[HSE06] potassium actinium chloride KAcCl₄ (Fd3̄m): calculated energy band gap = 5.3 eV
[r2SCAN] Pb₂Sn₄TeSSe₄ (Cmmm): calculated energy band gap = 0.0 eV
[r2SCAN] Ir₃Zn intermetallic (Imm2), (100)-oriented surface, 6.8 Å thick layer: calculated energy band gap = 0.0 eV
[HSE06] magnesium copper arsenide MgCuAs, (11-20) film, approximately 8 Å thick, indexed in the ordered unit cell, with Zn on the outermost Mg sites: calculated energy band gap = 0.5 eV